amorphous HfO<sub>2</sub> surface at a coverage of 6.7 OH per nm², Mg atom (bonded to 6 C, and to 2 O of the surface) of intact adsorbed MgCp2, adsorbate coverage of 0.84 per nm² by HSE06 ΔSCF on r2SCAN+rVV10 geometries (remark: its lab check passed, but had no case like this; one small patch, and a learned potential made the glass; partly dissociated, with a bond stretched by over 18%; its calibration, in a metal, may not carry over) => core-level Mg 2p3/2 binding energy (from the vacuum level of the adsorbate-free surface, calibrated to one measured line) 54.71 eV
clean (100) surface of MgO, surface Mg atom (bonded to 5 O; 2.2 Å below the adsorbate-free surface's top heavy atom) beside reacted SiMe3Cl (split into C3H9Si (on O) and Cl (on Mg)), adsorbate coverage of 0.71 per nm² by HSE06 ΔSCF on r2SCAN+rVV10 geometries (remark: its lab check passed, but had no case like this; its calibration, in a metal, may not carry over; other products may be lower) => core-level Mg 2p3/2 binding energy (from the vacuum level of the adsorbate-free surface, calibrated to one measured line) 53.67 eV
pristine molybdenum (110) substrate, Mg atom (bonded to 2 C, and to 4 Mo of the surface) of intact adsorbed MgCp2, adsorbate coverage of 0.89 per nm² by RPBE ΔSCF on r2SCAN+rVV10 geometries (remark: its lab check passed, but had no case like this; partly dissociated, with a bond stretched by over 18%; its calibration, in a metal, may not carry over) => core-level Mg 2p3/2 binding energy (from the Fermi level, calibrated to one measured line) 49.75 eV
bare Rh(111), Mg atom (bonded to 6 C, and to 3 Rh of the surface) of intact adsorbed MgCp2, coverage 1.01 per nm² by RPBE ΔSCF on r2SCAN+rVV10 geometries (remark: its lab check passed, but had no case like this; partly dissociated, with a bond stretched by over 18%; its calibration, in a metal, may not carry over; at best metastable, as a reacted form is lower) => core-level Mg 2p3/2 binding energy (from the Fermi level, calibrated to one measured line) 49.91 eV
gaseous bis(N,N'-diisopropylacetamidinato)magnesium (Mg(iPr-amd)2), Mg atom (bonded to 4 N), isolated molecule by HSE06 ΔSCF on r2SCAN+rVV10 geometries (remark: its lab check passed, but lacked some of these elements; its calibration, in a metal, may not carry over) => core-level Mg 2p3/2 binding energy (from the vacuum level, calibrated to one measured line) 54.91 eV
bare NiAl(110), Mg atom (bonded to 5 C, and to 2 Ni and Al of the surface) of intact adsorbed MgCp2, coverage 1.08 per nm² by RPBE ΔSCF on r2SCAN+rVV10 geometries (remark: its lab check passed, but had no case like this; partly dissociated, with a bond stretched by over 18%; its calibration, in a metal, may not carry over) => core-level Mg 2p3/2 binding energy (from the Fermi level, calibrated to one measured line) 50.37 eV
TiSi<sub>2</sub>(001) (Strukturbericht C54, clean surface), Mg atom (bonded to 7 C, and to 2 Si and Ti of the surface) of intact adsorbed MgCp2, adsorbate coverage of 0.64 per nm² by RPBE ΔSCF on r2SCAN+rVV10 geometries (remark: its lab check passed, but had no case like this; the thin slab distorts; the surface is metastable, as it has a lower form; partly dissociated, with a bond stretched by over 18%; its calibration, in a metal, may not carry over) => core-level Mg 2p3/2 binding energy (from the Fermi level, calibrated to one measured line) 50.75 eV
bare amorphous InGaZnO<sub>4</sub> substrate, Mg atom (in C5H5Mg; bonded to 3 C, and to 3 O of the surface) of reacted MgCp2 (split into C5H5Mg (on O and Zn) and C5H5 (on In)), adsorbate coverage of 0.86 per nm² by HSE06 ΔSCF on r2SCAN+rVV10 geometries (remark: its lab check passed, but had no case like this; one small patch, and a learned potential made the glass; its calibration, in a metal, may not carry over; other products may be lower) => core-level Mg 2p3/2 binding energy (from the vacuum level of the adsorbate-free surface, calibrated to one measured line) 56.16 eV
gaseous bis(ethylcyclopentadienyl)magnesium (Mg(EtCp)2), Mg atom (bonded to 10 C), gas phase, single molecule by PBEsol ΔSCF on r2SCAN+rVV10 geometries (remark: its lab check passed, but lacked some of these elements; its calibration, in a metal, may not carry over) => core-level Mg 2p3/2 binding energy (from the vacuum level, calibrated to one measured line) 56.19 eV
pristine iridium (111) substrate, Mg atom (bonded to 4 C, and to 3 Ir of the surface) of intact adsorbed MgCp2, adsorbate coverage of 0.98 per nm² by RPBE ΔSCF on r2SCAN+rVV10 geometries (remark: its lab check passed, but had no case like this; partly dissociated, with a bond stretched by over 18%; its calibration, in a metal, may not carry over) => core-level Mg 2p3/2 binding energy (from the Fermi level, calibrated to one measured line) 50.37 eV
clean Si-Co-Si trilayer-terminated CoSi<sub>2</sub>(111), Mg atom (bonded to 3 C, and to Co and Si of the surface) of intact adsorbed MgCp2, adsorbate coverage of 0.91 per nm² by RPBE ΔSCF on r2SCAN+rVV10 geometries (remark: its lab check passed, but had no case like this; partly dissociated, with a bond stretched by over 18%; its calibration, in a metal, may not carry over) => core-level Mg 2p3/2 binding energy (from the Fermi level, calibrated to one measured line) 50.51 eV
low-cristobalite SiO<sub>2</sub> (101) facet terminated by single silanols at 4.9/nm², Mg atom (in C16H36MgN4; bonded to 2 N, and to 2 O of the surface) of reacted bis(N,N'-diisopropylacetamidinato)magnesium (turned into C16H36MgN4 (with H2 from the slab, on O)), adsorbate coverage of 0.61 per nm² by r2SCAN ΔSCF on r2SCAN+rVV10 geometries (remark: its lab check passed, but had no case like this; its calibration, in a metal, may not carry over; other products may be lower) => core-level Mg 2p3/2 binding energy (from the vacuum level of the adsorbate-free surface, calibrated to one measured line) 55.72 eV
clean NiSi(010) surface (indexed in Pnma with b as the shortest axis), Mg atom (in C5H5Mg; bonded to 5 C, and to 2 Ni of the surface) of reacted MgCp2 (split into C5H5Mg (on Ni) and C5H5 (on Ni and Si)), adsorbate coverage of 0.89 per nm² by PBEsol ΔSCF on r2SCAN+rVV10 geometries (remark: its lab check passed, but had no case like this; the thin slab distorts; the surface is metastable, as it has a lower form; its calibration, in a metal, may not carry over; other products may be lower) => core-level Mg 2p3/2 binding energy (from the Fermi level, calibrated to one measured line) 49.99 eV
β-Si<sub>3</sub>N<sub>4</sub>(0001) surface with 6.0 NH<sub>2</sub> and 6.0 NH groups per nm², Mg atom (bonded to 7 C, and to N of the surface) of intact adsorbed MgCp2, adsorbate coverage of 0.67 per nm² by r2SCAN ΔSCF on r2SCAN+rVV10 geometries (remark: its lab check passed, but had no case like this; partly dissociated, with a bond stretched by over 18%; its calibration, in a metal, may not carry over) => core-level Mg 2p3/2 binding energy (from the vacuum level of the adsorbate-free surface, calibrated to one measured line) 54.72 eV